{"compound": "amorphous Si3N4 with 4.3 NH2 and 4.3 NH per nm²", "system": "reaction N-H* + HfCp(NMe2)3 → N-Hf(C5H5)(NMe2)2* + HNMe2 (HfCp(NMe2)3 = (cyclopentadienyl)tris(dimethylamido)hafnium) at a full inhibitor layer of trichloro(propyl)silane (bound by Si(nPr)Cl3 + H* → SiC3H7Cl2* + HCl; 2.6 per nm²), less one molecule per cell,, 1.16 nm² cell, gas at 10 Pa", "method": "transition-state theory on rev-vdW-DF2//r2SCAN+rVV10", "remark": "not checked against measurements; its edge-sharing tetrahedra may be unusually reactive; one patch of a glass that a learned potential made; the slab has a lower form; with estimated vibrations", "activation energy for reaction out of the adsorbed state from the Arrhenius equation at 250 °C [eV]": 2.01, "log10(k/s⁻¹) from the adsorbed state at 250 °C": -11.0, "log k_b (base 10, backward reaction, s⁻¹) at 250 °C": 10.7, "log10 of the reaction probability at 250 °C": -24.8}
{"compound": "OH-terminated amorphous SiO2 (4.1 OH nm⁻²)", "system": "reaction O-H* + Ru(EtCp)(dmpd) → O-Ru(EtCp)* + Hdmpd (Ru(EtCp)(dmpd) = (2,4-dimethylpentadienyl)(ethylcyclopentadienyl)ruthenium) at a full inhibitor layer of acetic acid (bound by AcOH + OH* → C2H3O2* + H2O; 3.4 per nm²), less one molecule per cell,, cell footprint 1.45 nm², gas pressure set to 10 Pa", "method": "transition-state theory on rev-vdW-DF2//r2SCAN+rVV10", "remark": "not checked against measurements; one patch of a glass that a learned potential made; the slab has a lower form; with estimated vibrations", "activation energy for reaction out of the adsorbed state from the Arrhenius equation at 250 °C [eV]": 1.39, "log10(k/s⁻¹) from the adsorbed state at 250 °C": 0.2, "log k_b (base 10, backward reaction, s⁻¹) at 250 °C": 4.2, "Arrhenius activation energy of the gaseous product's desorption step, 250 °C [eV]": 1.20, "log10(k_des/s⁻¹) of the gaseous product at 250 °C": 8.1, "log10 of the reaction probability at 250 °C": -13.0}